DFT results

At the r²SCAN level, Ta4PtZn2 (010) (space group Cmmm) shows a surface energy γ of 2.5 J/m2.

According to r²SCAN, the (100) surface of Li2Ta5Ru3Ir3Al2Sn3 (space group Imm2) has a surface energy γ of 2.2 J/m2.

At the r²SCAN level, ordered Sr2Zr1.5Ti1.5O8 (10-1) (space group C2) shows a surface energy γ of 1.4 J/m2.

According to r2SCAN+rVV10, lanthanum niobate (010) (space group Pbcn) has a surface energy γ of 0.9 J/m2.

According to r²SCAN, Al4HfCSe6 (110) (space group F-43m) (remark: may be polar) has a surface energy γ of 0.7 J/m2.

At the r2SCAN+rVV10 level, Ni4GaGeSi2 (11-1) (space group Pm) (NSP calculation) shows a surface energy γ of 2.0 J/m2.

According to r²SCAN, Ti2FeCo3GaGe (01-12) (space group P3m1) has a surface energy γ of 2.0 J/m2.

According to r2SCAN+D4, the (001) surface of La12H(NH)(NH2)3As10 (space group P1) has a surface energy γ of 0.2 J/m2.

At the r²SCAN level, PbIr2S4 (711) (space group Fd-3m) (remark: may be polar) shows a surface energy γ of 0.6 J/m2.

According to r²SCAN, Cu5O3 (11-20) (space group P-3m1) has a surface energy γ of 0.5 J/m2.

According to r²SCAN, the (211) surface of Sc5Pd9ZnSn4 (space group I-4) has a surface energy γ of 1.4 J/m2.

At the r²SCAN level, Pd7Se4 (221) (space group P21212) shows a surface energy γ of 0.9 J/m2.

According to r²SCAN, the (011) surface of Y2ThSiON4 (space group Fmm2) (remark: may be polar) has a surface energy γ of 1.7 J/m2.

At the r²SCAN level, the (001) surface of Mg2OSe (space group Pmmn) shows a surface energy γ of 0.5 J/m2.

At the r²SCAN level, Ni2ZnSi (001) (space group P4/mmm) (NSP calculation) shows a surface energy γ of 1.8 J/m2.

At the r2SCAN+U level, the (10-11) surface of Ni3Mn3V4O16 (space group R32) (remark: may be polar) shows a surface energy γ of 1.1 J/m2.